DFT results

crystal, system, functional, remark, result
substitutional N at the O site in a-InGaZnO with In:Ga:Zn = 1:1:2, O site originally coordinated by two Ga at 1.86 and 1.88 Å and one Zn at 1.99 Å, HSE06 hybrid DFT, "a learned potential made the glass; not checked against measurements, and a related check on crystals missed; a single hole may be bound too weakly; one site in one model; includes a lasting rearrangement of the glass", correlation energy U including structural relaxation 0.80 eV
oxygen interstitial (O_i) in amorphous In-Ga oxide with In:Ga = 1:2, "site of a peroxide dumbbell at defect charge 0, one O lying 1.95 Å from Ga and 2.36 Å from In, its partner 1.91 Å from Ga and 2.17 Å from In", HISS, "a learned potential made the glass; not checked against measurements, and a related check on crystals missed; a single hole may be bound too weakly; one site in one model; includes a lasting rearrangement of the glass", correlation energy U including structural relaxation -0.36 eV
N-for-O substitution in amorphous In-Zn oxide with 2 In to every 1 Zn, "3-fold O site, pre-defect bonds to In of 2.05/2.11/2.13 Å", DD-PBE0, "a learned potential made the glass; not checked against measurements, and a related check on crystals missed; a single hole may be bound too weakly; one site in one model", correlation energy U including structural relaxation 0.32 eV
"near-interfacial V_O in an amorphous Al2O3/InGa3Zn2O8 bilayer, both layers amorphous", "z = 4.9 Å into a-InGa3Zn2O8 (z = 0 at interface 1), bonding neighbors: 1 Ga, 1 In, 1 Zn", TASK, one site in one model; a lower structure may be missing; the same calculation in HSE06 missed its lab check, effective correlation energy U_eff at charge state +1 -0.12 eV
"Si vacancy near the SiO2/4H-SiC interface, with SiO2 on both polar faces", "5.8 Å inside 4H-SiC from interface 1, where its Si face (0001) meets SiO2, site bonded to 4 C", HISS, one site in one model; the same calculation in HSE06 missed its lab check, effective correlation energy U_eff at charge state -2 0.71 eV
interstitial oxygen near the interface between amorphous SiO2 and the underlying amorphous InGaZnO4, "3.2 Å into the amorphous InGaZnO4 from interface 2, bonded to 2 In + 1 O at charge +1, bonded to 3 In + 1 Zn at charge -2", r2SCAN meta-GGA, one site in one model; includes a wider rearrangement of the stack; the same calculation in HSE06 missed its lab check, effective correlation energy U_eff at charge state 0 1.35 eV; effective correlation energy U_eff at charge state -1 -1.14 eV
O interstitial in amorphous In-Ga-Zn-O (In:Ga:Zn = 5:1:3), "at a site where it rests at charge 0 as a peroxide ion, with O bonded to Zn at 2.02 Å, Zn at 2.03 Å, In at 2.40 Å, and O bonded to In at 2.13 Å, In at 2.14 Å", HISS, "a learned potential made the glass; not checked against measurements, and a related check on crystals missed; a single hole may be bound too weakly; one site in one model; includes a lasting rearrangement of the glass", correlation energy U including structural relaxation -1.11 eV
interstitial O in amorphous In-Ga oxide (In:Ga = 3:1), "at a site where it rests at charge 0 as a peroxide ion, with O bonded to Ga at 2.07 Å, In at 2.25 Å, In at 2.61 Å, and O bonded to In at 2.05 Å, In at 2.19 Å", HSE06 (relaxed in HSE06), "a learned potential made the glass; not checked against measurements, and a related check on crystals missed; one site in one model", correlation energy U including structural relaxation -0.33 eV
O interstitial in amorphous In-Ga-Zn-O (In:Ga:Zn = 3:1:1), "site hosting a peroxo group at net defect charge 0, with Zn–O (1.97 Å) and Ga–O (2.04 Å) bonds to one atom and two In–O bonds (2.09, 2.19 Å) to the other", HISS, "a learned potential made the glass; not checked against measurements, and a related check on crystals missed; a single hole may be bound too weakly; one site in one model", correlation energy U including structural relaxation -1.61 eV
an N vacancy near the interface of Al2O3 on GaN(0001), "3.5 Å into the GaN from interface 2, the N face, (000-1), of GaN against Al2O3, at a site bonded to 4 Ga", r2SCAN meta-GGA, one site in one model; not converged with the cell's size; the same calculation in HSE06 missed its lab check, effective correlation energy U_eff at charge state +2 -0.07 eV
O interstitial in low-density amorphous InGaZnO4 (5.53 g/cm³), "at a site where it rests at charge 0 as a peroxide ion, with O bonded to Zn at 1.98 Å, In at 2.17 Å, and O bonded to Ga at 1.99 Å, Zn at 2.05 Å, In at 2.57 Å", HSE06 hybrid DFT, "a learned potential made the glass; not checked against measurements, and a related check on crystals missed; a single hole may be bound too weakly; one site in one model", correlation energy U including structural relaxation -1.04 eV
interstitial molecular O2 in amorphous indium gallium oxide (In:Ga = 1:1), "at a void-edge site hosting molecular O2 (S = 1) at q = 0, neither O coordinated to a metal", HISS, "a learned potential made the glass; not checked against measurements, and a related check on crystals missed; one site in one model", correlation energy U including structural relaxation 0.23 eV